Simulation summary

Task: estimate the DFT-HSE06 result for Li3NbO4 (I-42m) (on the lattice of Li3VO4).
Answer: electron band mass 2.38 m_0

Task: estimate the DFT (LDA) result for monoclinic C6H3Cl3 (C2/c, #15) (P = 3 GPa).
Answer: electron band mass 2.52 m_0